Calculated properties

compound	symmetry	case	measured	theory	remark	result
monoclinic zirconium(IV) oxide	-	Mn incorporated on the Zr sublattice, net spin 3 μB at charge 0 and 4 μB at charge -1	-	DD-r²SCAN	-	(-1/0) acceptor level above the valence band 2.17 eV; (-1/0) acceptor level below the conduction band 3.84 eV
tetragonal hafnium(IV) silicate	I41/amd	Be incorporated on the Hf sublattice	-	DD-RSH-CAM	-	(+2/+3) triple donor level above the valence band 1.55 eV; (+2/+3) triple donor level below the conduction band 7.35 eV; (0/+2) transition level above the valence band 2.16 eV; (0/+2) transition level below the conduction band 6.73 eV
bixbyite yttrium sesquioxide	-	N incorporated on the O sublattice, net spin 1 μB at charge 0 and 0 μB at charge -1	-	r²SCAN	this method missed its lab check	(-1/0) acceptor level above the valence band 1.71 eV; (-1/0) acceptor level below the conduction band 2.96 eV
zinc-blende ZnS	F-43m	Ta at an interstitial site	-	r²SCAN with HSE06 band edges	a lower state may be missing; spin-orbit coupling matters here, and is left out; less sure for a partly filled d or f shell; a charge may not be stable; an unsure finite-size correction; the host's gap may be too narrow	(+4/+5) transition level above the valence band 0.15 eV; (+4/+5) transition level below the conduction band 3.23 eV; (+3/+4) transition level above the valence band 0.20 eV; (+3/+4) transition level below the conduction band 3.18 eV
monoclinic hafnium(IV) oxide	P21/c	vacancy-Sc pair (V(O)–Sc(Hf)), on the O site with 3 Hf neighbours at a mean 2.08 Å, net spin 1 μB at charge 0 and 0 μB at charge -1, in a metastable form at charge -1	-	HISS	this method missed its lab check	(-1/0) acceptor level above the valence band 5.26 eV; (-1/0) acceptor level below the conduction band 1.32 eV
tetragonal ordered Ga0.5Al0.5Sb	P-4m2	Ta incorporated on the Ga sublattice, an ordered alloy	-	HSE06	spin-orbit coupling matters here, and is left out; less sure for a partly filled d or f shell	(0/+1) donor level above the valence band 0.21 eV; (0/+1) donor level below the conduction band 0.89 eV
theta-Al2O3	C2/m	Hf on Al's site next to Mg on Al's site, in its lowest form at each charge	-	HSE06	not checked against measurements	(0/+1) donor level above the valence band 0.16 eV; pressure coefficient of ε(+1/0) − E_V -8 meV/GPa; d(E_C − E_T)/dp, +1/0 level 53 meV/GPa
normal spinel magnesium aluminium oxide	-	Ti incorporated on the Mg sublattice	-	G0W0@r²SCAN + r²SCAN relaxation energies	less sure for a partly filled d or f shell; the host's gap may be too narrow; not converged with the cell's size; not checked against measurements	(+1/+2) double donor level above the valence band 4.33 eV
4H-SiC	P63mc	C on Si's site next to Cl on C's site, in its lowest form at each charge	-	DD-r²SCAN	its two charges lie on unlike sites or axes; not checked against measurements	(+1/+2) double donor level above the valence band 2.18 eV; pressure coefficient of ε(+2/+1) − E_V -4 meV/GPa; d(E_C − E_T)/dp, +2/+1 level 7 meV/GPa
α-quartz silicon(IV) oxide	-	F-Zr pair (F(i)–Zr(Si)), in its lowest form at each charge	-	DD-r²SCAN	not checked against measurements	(-1/0) acceptor level above the valence band 3.60 eV; pressure coefficient of ε(0/-1) − E_V 114 meV/GPa; d(E_C − E_T)/dp, 0/-1 level 15 meV/GPa
HfZrO4	Pc	interstitial N, net spin 0 μB at charge +3 and 1 μB at charge +2, in a metastable form at charge +3	-	HISS	this method missed its lab check	(+2/+3) triple donor level above the valence band 1.49 eV; (+2/+3) triple donor level below the conduction band 5.01 eV
CH on Se's site in free-standing monolayer 1T-HfSe2	-	-	-	dielectric-dependent range-separated hybrid r²SCAN	a shallow level, mostly set by the cell's size; depends on the cell's size; such values missed their lab check	(-1/0) acceptor level above the valence band 0.54 eV; (-1/0) acceptor level below the conduction band 1.52 eV; vacuum-referenced (0/-1) charge transition level -5.95 eV
substitutional Te on the P site in freestanding single-layer black phosphorus	-	-	-	r²SCAN+rVV10+SOC	depends on the cell's size; such values missed their lab check	(-1/0) acceptor level above the valence band 1.15 eV; (-1/0) acceptor level below the conduction band -0.12 eV; vacuum-referenced (0/-1) charge transition level -4.05 eV
rhombohedral lanthanum aluminium oxide	-	B incorporated on the O sublattice	-	G0W0@r²SCAN + r²SCAN relaxation energies	r2SCAN misplaces the host's 4f levels; an unsure finite-size correction; the host's gap may be too narrow; not converged with the cell's size; not checked against measurements	(+3/+5) transition level above the valence band 3.14 eV
α-GeSe	Pnma	Au on Ge's site	-	HSE06	spin-orbit coupling matters here, and is left out; may be too deep; less sure for a partly filled d or f shell; a charge may not be stable	(-3/-1) transition level above the valence band 1.26 eV; (-3/-1) transition level below the conduction band 0.10 eV
cubic ordered ZnSe0.25S0.75	P-43m	Na incorporated on the Zn sublattice, an ordered alloy	-	DD-RSH-CAM	a lower state may be missing; this method missed its lab check	(-1/+1) transition level above the valence band 0.59 eV; (-1/+1) transition level below the conduction band 3.12 eV
cadmium(II) telluride	-	Sn incorporated on the Cd sublattice, in its lowest form at each charge	CdTe (F-43m): defect level above the valence band = 0.8 eV (for Sn, deep donor, Sn2+/3+ level)	r²SCAN	not checked against measurements	(+1/+2) double donor level above the valence band 0.37 eV; pressure coefficient of ε(+2/+1) − E_V -4 meV/GPa; d(E_C − E_T)/dp, +2/+1 level 83 meV/GPa
magnesium monoxide	-	Na-Li pair (Na(Mg)–Li(Mg)), in its lowest form at each charge	-	HSE06	the pair may not be bound; not checked against measurements	(-2/-1) double acceptor level above the valence band 1.02 eV; pressure coefficient of ε(-1/-2) − E_V 9 meV/GPa; d(E_C − E_T)/dp, -1/-2 level 56 meV/GPa
rutile titanium(IV) oxide	P42/mnm	Re incorporated on the Ti sublattice	-	r²SCAN with HSE06 band edges	spin-orbit coupling matters here, and is left out; a charge may not be stable; less sure for a partly filled d or f shell; the host's gap is unsure	(-1/0) acceptor level above the valence band 2.90 eV; (-1/0) acceptor level below the conduction band 0.47 eV
cubic ordered AlSb0.125As0.875	F-43m	Li incorporated on the Al sublattice, an ordered alloy, on the 16e site with 4 As neighbours at a mean 2.48 Å	-	HSE06	may be too deep	(-2/-1) double acceptor level above the valence band 0.42 eV; (-2/-1) double acceptor level below the conduction band 1.24 eV
cubic diamond (carbon)	-	O-Be pair (O(C)–Be(C)), net spin 1 μB at charge +1 and 0 μB at charge 0	-	HSE06	-	(0/+1) donor level above the valence band 0.38 eV; (0/+1) donor level below the conduction band 4.91 eV
wurtzite GaN	P63mc	Sn on Ga's site next to a vacancy of Ga, in its lowest form at each charge	-	HSE06	not checked against measurements	(-1/0) acceptor level above the valence band 1.56 eV; pressure coefficient of ε(0/-1) − E_V -2 meV/GPa; d(E_C − E_T)/dp, 0/-1 level 40 meV/GPa
sinoite (disilicon dinitride oxide)	-	vacancy-Al pair (V(N)–Al(Si)), in its lowest form at each charge	-	DD-r²SCAN	the pair may not be bound; its two charges lie on unlike sites or axes; not checked against measurements	(-2/-1) double acceptor level above the valence band 5.83 eV; pressure coefficient of ε(-1/-2) − E_V 32 meV/GPa; d(E_C − E_T)/dp, -1/-2 level 31 meV/GPa
rutile tin(IV) oxide	P42/mnm	Ga incorporated on the Sn sublattice, net spin 1 μB at charge 0 and 0 μB at charge -1	-	r²SCAN	this method missed its lab check	(-1/0) acceptor level above the valence band 0.14 eV; (-1/0) acceptor level below the conduction band 1.63 eV